r²SCAN gives TlBr2I (P63/mmc, hexagonal) an a-axis lattice constant of 5.244 angstrom and a unit-cell parameter c of 16.69 angstrom.

HSE06 predicts that K5CsS6 (Amm2, orthorhombic) (remark: doubtful: it includes the strain energy of another functional's geometry) has an alloy formation enthalpy from the P-62m parent compounds KS and CsS of 6.659 meV/atom.

PBEsol+DMFT gives the (010) face of SnBi2FeO6 (P21/c, monoclinic) (9.0 Å thin film) a calculated bandgap of 2.10 eV.

r2SCAN+SOC predicts that a neutral Vac(Te) center (5-fold site) in InHf2Te4 (P2/m, monoclinic) (28-atom simulation cell, with respect to the elemental phases) (remark: doubtful: it includes the strain energy of another functional's geometry) has an E_f of 2.08 eV.

MS-B86bl gives the (11-20) face of Cu2BaSe2 (P-3m1, trigonal) (8.3 Å thin film) (remark: doubtful: it includes the strain energy of another functional's geometry) a surface energy γ of 0.15 J/m^2.

AM05 predicts that Co2CaP2 (P3221, trigonal) (remark: doubtful: the k-points may have missed a band edge, or a crossing of bands) has a calculated E_gap (HOMO-LUMO) of 0.096 eV.

rev-vdW-DF2 predicts that a neutral C(i) center in AlLaGe (P-6m2, hexagonal) (24 atoms per supercell) has an average DOS within approximately ±0.4 eV of the Fermi level of 0.332 states/eV per atom.

PBEsol gives the (11-20) face of CoBaF6 (R-3m, rhombohedral) (3.6 Å thin film) a net magnetization of 0.12 μB/atom.

HSE06 gives the (001) face of CuNi (I41/amd, tetragonal) (5.2 Å thin film) a calculated bandgap of 0.00 eV.

r2SCAN+SOC gives the (110) surface of YbPtSb (F-43m) (11.5 Å film) a WF of 3.66 eV.

EAM (force field) predicts that the (001) face of Ag2Pd (I4/mmm, tetragonal) (17.8 Å thin film) has a surface energy γ of 0.88 J/m^2.

r²SCAN gives a Ga(Ti) center in 1T-TiTe2 (P-3m1, trigonal) (1-in-9 replacement) (remark: doubtful: it includes the strain energy of another functional's geometry) a substitution energy of 2.46 eV.

r²SCAN gives a neutral Vac(Sr) center (site 2 of 2) in ordered Sr0.75Ca0.25F2 (I4/mmm, tetragonal) (48 atoms per supercell) an average outward relaxation of the first-neighbor shell around the defect of 0.145 angstrom and a displacement d_max of the most displaced host atom of 0.159 angstrom.

HSE06 predicts that Ag substituting for Cu in Cu2MnGeSe4 (I-42m) (1 in 8) has a net magnetic moment of the simulation cell (spin only) of 20 Bohr magnetons and a largest atomic spin magnetic moment of 4.423 Bohr magnetons.

HSE06 predicts that the (100) face of Sc4GeO8 (C2/m, monoclinic) (15.1 Å thin film) has a calculated bandgap of 4.66 eV.

HSE06 predicts that a Bi-for-Al substitution in NiAs-type aluminium arsenide (P6_3/mmc, #194) (6.25% Bi doping) has an average DOS within approximately ±0.4 eV of the Fermi level of 0.165 states/eV per atom.

r²SCAN predicts that the (100) surface of PdCu5 (Cmmm) (5.5 Å film) has a surface energy γ of 1.75 J/m^2.

SCAN predicts that a neutral Pb vacancy (next to 3 Se and 3 Te) in Pb4SSeTe2 (R-3m) (32-atom cell) has a calculated widest DOS gap near the Fermi level EF of 0.760 eV and a calculated E_gap (HOMO-LUMO) of 0.000 eV.

PBEsol gives a neutral Pb vacancy (site 1 of 3) in Pb5Sn3Te8 (Cmmm) (32-atom cell, from the pure elements) an E_f of 1.70 eV.

HSE06 predicts that an As(N) center (next to 2 Nb and 3 Ta) in ordered Ta0.5Nb0.5N (P321, trigonal) (1-in-18 replacement) (remark: doubtful: it includes the strain energy of another functional's geometry) has a substitution energy of 5.87 eV.

vdW-DF2 gives ordered Nb2MoSi0.5Ge1.5 (Amm2, orthorhombic) an average DOS within approximately ±0.4 eV of the Fermi level of 0.727 states/eV per atom and an alloy formation enthalpy from the P4/mbm parent compounds Nb2MoSi2 and Nb2MoGe2 of 0.965 meV/atom.

N12 predicts that a (100) slab of Ni4Pd (approx. thickness: 7 Å, orientation: {211} (parent cubic basis)) has a calculated bandgap of 0.00 eV.

WC gives TaTiC (P3m1, trigonal) an average DOS within approximately ±0.2 eV of the Fermi level of 0.987 states/eV per atom and a ⟨vF⟩ of 2.661 10⁵ m/s.

BEEF-vdW gives Ga5IrZr3 (P-62m, hexagonal) a calculated bandgap of 0.00 eV.

r²SCAN gives the (100) face of MgK2GeS4 (I-42m, tetragonal) (7.6 Å thin film) a surface energy γ of 0.28 J/m^2.

M06-SX predicts that Cd3Se2S (F222, orthorhombic) has a calculated bandgap of 1.71 eV.

rMS-RPBEl gives the (010) face of RuTi3 (Immm, orthorhombic) (6.7 Å thin film) a calculated bandgap of 0.00 eV.

r²SCAN predicts that Pd3Mo2 (I4/mmm, tetragonal) has an a-axis lattice constant of 2.735 angstrom, a unit-cell parameter c of 20.07 angstrom, a D_calc of 11.31 g/cc, an average nearest-neighbor distance of 2.735 angstrom and a minimum interatomic distance of 2.735 angstrom.

r²SCAN predicts that Ir3RhSi4 (Pm) has an a-axis lattice constant of 5.549 angstrom, a b-axis length of 3.200 angstrom and a unit-cell parameter c of 6.305 angstrom.

AM05 predicts that B-Nb2O5 (C2/c) has a calculated bandgap of 2.51 eV. As measured, Nb2O5 (phase not stated) has a band gap of 3.4 eV (n-type).

r2SCAN+rVV10 predicts that a neutral S(Bi) center in BiMnS2Cl (Pnma, orthorhombic) (40 atoms per supercell) (remark: not the ground state) has a net magnetic moment of the simulation cell (spin only) of 37 Bohr magnetons and a largest atomic spin magnetic moment of 4.515 Bohr magnetons.

PET-OMAD-S (machine-learned potential) predicts that the (001) face of AlAu2 (I41/amd, tetragonal) (22.8 Å thin film) has a surface energy γ of 0.71 J/m^2.